formula & space group & theory & calculated smallest direct gap [eV] \\
\hline
monoclinic Cu$_{2}$HgAl$_{2}$S$_{5}$ & Cm & vdW-DF-C09 & 0.715 \\